Computed values

a ZnSnAsSb(11-20) slab [R3m, #160] (6.4 Å film) was studied in DFT (r2SCAN), where its theoretical electronic band gap equals 0.0 eV.